DFT results

## gaseous LaBr2(NH2), name: amidodibromolanthanum
ωB97M-V//ωB97X-D3(BJ) results
La 6s character of the added electron's orbital in the geometry-optimised anion: 45 %
La 5d character of the added electron's orbital in the geometry-optimised anion: 37 %
portion of the geometry-optimised anion's extra-electron orbital falling outside the shells occupied in the free atoms: 16 %
rms radius of the anion orbital holding the extra electron after geometry relaxation: 2.5 Å